Calculated properties

reaction Mo(C6H6)2* + O* → Mo(cyclo[CCHCHCHCHCH])(C6H6)* + OH* on Mo(321)
functional: r2SCAN+rVV10//rev-vdW-DF2
remark: this method puts whole depositions too far uphill
reaction energy for separately adsorbed reactants and products: -0.48 eV

clean Ru(0001), reaction [C5H7N2]* + Ru(tmm)(CO)3 → [C5H7N2]Ru(tmm)(CO)2* + CO (Ru(tmm)(CO)3 = tricarbonyl(trimethylenemethane)ruthenium) at a full inhibitor layer of 1,3-dimethylimidazol-2-ylidene (bound by IMe → C5H7N2* + ½ H2; 3.8 per nm²), less one molecule per cell,, 1.57 nm² of surface per supercell
functional: rev-vdW-DF2//r2SCAN+rVV10
remark: not checked against measurements
reaction energy from the separated reactants to the adsorbed products: 0.32 eV
overall reaction energy, separated reactants to separated products: 1.58 eV